crystal & system & theory & remark & log10 of the rate of crossing the barrier in s⁻¹ (from the gas at 1 Torr, per free site, 100 °C) & log10 of the rate of crossing the barrier in s⁻¹ (from the gas at 1 Torr, per free site, 200 °C) & log10 of the rate of crossing the barrier in s⁻¹ (from the gas at 1 Torr, per free site, 300 °C) & log10 of the rate of crossing the barrier in s⁻¹ (from the gas at 1 Torr, per free site, 400 °C) & log10 of the rate constant of crossing the barrier in s⁻¹ (from the adsorbed state, 100 °C) & log10 of the rate constant of crossing the barrier in s⁻¹ (from the adsorbed state, 200 °C) \\
\hline
α-cristobalite SiO2(101) at a hydroxyl coverage of 4.9 nm⁻² (one OH per silanol Si) & reaction O-SiH2(NEt2)* + H2O → O-SiH(NEt2)(OH)* + H2 (co-reactant's ligand exchange; following O-H* + SiH2(NEt2)2 → O-SiH2(NEt2)* + HNEt2; the grafted Si is bonded to one O of the surface), A_cell = 1.63 nm² & transition-state theory on HSE06-D3(BJ)//r2SCAN+rVV10 with a ωB97M-V cluster correction & r2SCAN+rVV10 missed its lab check on barriers; a higher saddle may lie on the way & -12.6 & -9.8 & -7.9 & -6.6 & -10.6 & -5.9 \\